Computed values

HSE06-D3(BJ)//r²SCAN+rVV10 run on Si(100)-(2×1) slab fully Cl-capped at the dimers, one Cl per dimer atom, etch step (*Ge)2(*GeCl)SiCl + Cl2(g) → (*Ge)2SiCl2 + *GeCl2 (Cl2 breaking the Si-Ge dimer bond; Ge in place of three of the site's Si neighbours), cell area 1.18 nm² (remark: not checked against measurements) finished: adsorption energy before reaction (negative if bound) = -0.19 eV, reaction energy (from the separated reactants to the product) = -1.30 eV, reaction energy (from the separated reactants to the product, at the best site found) = -1.34 eV